Task: estimate the DFT-r2SCAN result for InAl3Ga2N6 (Cm) (+1.5% biaxial strain in the (001) plane).
Answer: longest distance from In to its first shell of neighbours 2.190 Å and strain normal to the (001) plane -0.829 %